{"formula": "Ba4CaBi2O2", "sg": "#123", "xc": "DFT-HSE06", "density ρ [g/cm^3]": 5.893, "average nearest-neighbor distance ⟨d_NN⟩ [Å]": 2.768, "lattice parameter a [Å]": 5.345, "unit-cell parameter c [Å]": 10.25, "average distance d_avg from Ba to the 2 nearest atoms [Å]": 2.725, "average distance d_avg from Ca to the 2 nearest atoms [Å]": 2.221}
{"formula": "ordered InP0.75Sb0.25", "sg": "#215", "xc": "PET-OMat-S+D3(BJ) (machine-learned potential)", "remark": "without LO-TO splitting", "highest optical phonon frequency at Γ [cm^-1]": 297}
{"formula": "Pb2In2STe4", "sg": "P-3m1", "xc": "SCAN+rVV10", "atomic volume [A^3/atom]": 30.8}
{"formula": "LiZrPtTl", "sg": "F-43m", "xc": "DFT-r2SCAN", "mean phonon thermal conductivity κ_ph at a temperature of 300 K [W/(m K)]": 5.031, "direction-averaged lattice contribution to the thermal conductivity at room temperature with every element isotopically pure [W/(m K)]": 5.093}